DFT-PBEsol gives Ta₅Mo₃ (space group C2/m, no. 12) a formation energy from the elements of -0.14 eV atom⁻¹. DFT-r2SCAN gives La₂Fe₂P₂N (space group C2/m, no. 12) a formation energy from the elements of -1.02 eV atom⁻¹. r2SCAN+SOC gives La₂Pd₂SiAs (space group P6̄m2, no. 187) (remark: doubtful: it includes the strain energy of another functional's geometry) a formation energy from the elements of -1.19 eV atom⁻¹. DFT-HSE06 gives TiAl₂ (space group P6₃/mmc, no. 194) (remark: doubtful: it includes the strain energy of another functional's geometry) a formation energy from the elements of -0.38 eV atom⁻¹. AM05 gives Hf4NbMoC6 (space group Amm2) (remark: doubtful: it includes the strain energy of another functional's geometry) a formation energy from the elements of -0.63 eV atom⁻¹. DFT-HSE06 gives SrSn₂Te₃ (space group Pmc2₁, no. 26) a formation energy from the elements of -0.75 eV atom⁻¹. r2SCAN+SOC gives Sn₄SbP₂ (space group R3̄m, no. 166) (remark: doubtful: it includes the strain energy of another functional's geometry) a formation energy from the elements of 0.05 eV atom⁻¹. TM predicts that Sn2TeS6 (space group P-31m) (remark: doubtful: it includes the strain energy of another functional's geometry) has a formation energy from the elements of -0.37 eV atom⁻¹. DFT-PBEsol predicts that SrPb₃Ge₂Se₈ (space group C2, no. 5) has a formation energy from the elements of -0.63 eV atom⁻¹. rev-vdW-DF2 gives ordered CuS₀.₅Te₀.₅ (space group P4mm, no. 99) a formation energy from the elements of -0.13 eV atom⁻¹. SevenNet-0 (machine-learned potential) gives HfTa₅Ir₁₀ (space group P2/m, no. 10) a formation energy from the elements of -0.70 eV atom⁻¹. DFT (LDA) gives Ga2AlPAs2 (space group Imm2) (remark: doubtful: it includes the strain energy of another functional's geometry) a formation energy from the elements of -0.39 eV atom⁻¹. DFT-r2SCAN gives ScCuGe (space group P6̄2m, no. 189) a formation energy from the elements of -0.72 eV atom⁻¹. DFT (LDA) predicts that a sheet of Hf2SeTe3 (space group Pm) (1 layer) (remark: doubtful: it includes the strain energy of another functional's geometry) has a formation energy from the elements of -0.86 eV atom⁻¹. DFT-PBEsol predicts that Hf₄NO (space group P2₁/c, no. 14) has a formation energy from the elements of -1.58 eV atom⁻¹. OFR2 gives La₃InGe (space group Fmmm, no. 69) (remark: doubtful: it includes the strain energy of another functional's geometry) a formation energy from the elements of -0.66 eV atom⁻¹. DFT-PBEsol gives Sr3Zn3Cd2InGa6 (space group C2) a formation energy from the elements of -0.36 eV atom⁻¹. DFT-HSE06 gives UAsS (space group P4/nmm, no. 129) (remark: doubtful: it includes the strain energy of another functional's geometry) a formation energy from the elements of -1.53 eV atom⁻¹. DFT-HSE06 predicts that LaIrZn (space group Pnma, no. 62) (remark: doubtful: it includes the strain energy of another functional's geometry) has a formation energy from the elements of -0.67 eV atom⁻¹. DFT-PBEsol gives VNbO4 (space group Cmm2) a formation energy from the elements of -2.54 eV atom⁻¹. DFT-PBEsol gives ScPt₅ (space group P6/mmm, no. 191) a formation energy from the elements of -0.47 eV atom⁻¹. DFT-HSE06 predicts that ScFe₂SiC (space group Cmcm, no. 63) has a formation energy from the elements of -0.01 eV atom⁻¹. WC predicts that ordered In₀.₄Al₀.₆As₀.₈Sb₀.₂ (space group Imm2, no. 44) (remark: doubtful: it includes the strain energy of another functional's geometry) has a formation energy from the elements of -0.28 eV atom⁻¹. DFT-PBEsol gives La₅P₄S (space group I4/mmm, no. 139) a formation energy from the elements of -1.73 eV atom⁻¹. DFT-r2SCAN gives Fe2Ga3 (space group P-3m1) a formation energy from the elements of -0.10 eV atom⁻¹. DFT-r2SCAN predicts that PdAu₂Zn₂ (space group R3̄m, no. 166) has a formation energy from the elements of -0.33 eV atom⁻¹. DFT-PBEsol predicts that Zr₃InB (space group Pm3̄m, no. 221) has a formation energy from the elements of -0.45 eV atom⁻¹. DFT-PBEsol gives VInGa₃ (space group R3̄m, no. 166) a formation energy from the elements of -0.02 eV atom⁻¹. PET-MAD-S 1.6 (machine-learned potential) gives ordered Rh₃Mg₂In₀.₅Ga₀.₅ (space group I4/mmm, no. 139) a formation energy from the elements of -0.56 eV atom⁻¹. DFT-r2SCAN gives WMo2NbC4 (space group Imm2) a formation energy from the elements of -0.22 eV atom⁻¹. BEEF-vdW predicts that ScNiSi₃ (space group Cmmm, no. 65) (remark: doubtful: it includes the strain energy of another functional's geometry) has a formation energy from the elements of -0.57 eV atom⁻¹. r2SCAN+SOC gives YPd2Si2 (space group I4/mmm) a formation energy from the elements of -0.99 eV atom⁻¹.